DFT results

Pt2AuTe3 (P-3m1), Se substitutional on Te, on 1 of 18 sublattice sites / DFT-HSE06 (remark: doubtful: it includes the strain energy of another functional's geometry) / substitutional energy: 0.02 eV
YCo2Ga2 (I4/mmm), (100) surface, 4.0 Å film / v2-sregTM / N(E) within ~0.2 eV of EF: 1.016 states/eV per atom / spin polarization near EF: -47.84 % / maximum site-projected spin moment: 1.011 μB
MnB (Cmcm) / PBEsol+DMFT / largest long-lived d-shell local moment in the paramagnetic state: 1.251 μB / largest instantaneous d-electron local moment: 2.245 μB
ordered WS1.5Se0.5 (Pc), isolated sheet, 1 layer thick / DFT (LDA) / calculated VBM–CBM gap: 1.89 eV
CuZnAs (F-43m) / r2SCAN+rVV10 / enthalpy of formation: -0.07 eV/atom
In4Ga2AlAs7 (Cm), neutral As vacancy defect (site 1 of 7), pure-element reservoirs, 42-atom supercell / DFT (LDA) (remark: doubtful: it includes the strain energy of another functional's geometry) / ΔEf: 2.55 eV
AuAg4, (110) slab, thickness ≈ 9 Å, indexed as {210} in the underlying cubic cell / HSEsol / N(E) within ~0.2 eV of EF: 0.237 states/eV per atom
Mg6ZrO8 (Fm-3m), S substitutional on O (5-fold site), on 1 of 32 sublattice sites / rMS-RPBEl (remark: doubtful: it includes the strain energy of another functional's geometry) / substitutional energy: 3.46 eV